According to HSE06, Tl2GeClBr5 (space group I4mm) (remark: doubtful) has a directional harmonic mean hole mass ⟨1/m_h*⟩⁻¹ of 1.206 m₀.
According to r2SCAN, Al2LuLaO6 (space group R32) (remark: doubtful) has a directional harmonic mean hole mass ⟨1/m_h*⟩⁻¹ of 0.982 m₀.
At the r2SCAN level, GaZnF5 (space group Immm) shows a directional harmonic mean hole mass ⟨1/m_h*⟩⁻¹ of 1.801 m₀.
According to TM, Bi2ThLi2 (space group P-3m1) (under an applied pressure of 2 GPa) has a directional harmonic mean hole mass ⟨1/m_h*⟩⁻¹ of 0.266 m₀.
According to HLE17, Ga2STe2 (space group Imm2) (under biaxial strain of +1.5% in the (100) plane, other dimensions fixed) has a directional harmonic mean hole mass ⟨1/m_h*⟩⁻¹ of 0.663 m₀.
At the r2SCAN+D3(BJ) level, HfSn2SSe5 (space group P3m1) (remark: doubtful: two programs disagree under rev-vdW-DF2) shows a directional harmonic mean hole mass ⟨1/m_h*⟩⁻¹ of 0.560 m₀.
At the GLLB-SC level, CdBa2N2 (space group I4/mmm) (-0.5% [110] uniaxial strain) (remark: doubtful) shows a directional harmonic mean hole mass ⟨1/m_h*⟩⁻¹ of 0.960 m₀.
At the PBEsol level, BaGe2Te3 (space group P-3m1) (in the BaSn2Te3 lattice) (remark: doubtful) shows a directional harmonic mean hole mass ⟨1/m_h*⟩⁻¹ of 0.539 m₀.